Simulation summary

GGA-PBE run on Nb (niobium metal) [Im-3m], +2% biaxial strain in the (001) plane, other dimensions held finished: calculated band gap = 0.00 eV [experiment: unstrained Nb (Im-3m): band gap 0 eV (a metal, no gap)]
GGA-PBE run on TiSnO4 [I-4m2] finished: calculated band gap = 2.31 eV
B3LYP run on SnPbSSe [P3m1] (remark: doubtful: the step to a band edge, which was taken from another method's bands, may not hold here) finished: calculated band gap = 0.53 eV
HSE run on ordered SrZr0.5Ti0.5O3 [P4/mmm] finished: calculated band gap = 3.24 eV
HSE06@PBE run on ordered W0.75Mo0.25O3 [Pmm2], +0.75% biaxial strain in the (100) plane finished: calculated band gap = 1.99 eV
GGA-PBEsol run on ZrHfGeN [R3m], +3% uniaxial strain along [0001] finished: calculated band gap = 0.00 eV
GGA-PBEsol run on Ge5Si [P3m1], -1% biaxial strain in the (0001) plane finished: calculated band gap = 0.26 eV
GGA-PBE run on ordered InSe0.5S0.5, nanosheet, +0.5% biaxial strain in its plane finished: calculated band gap = 1.48 eV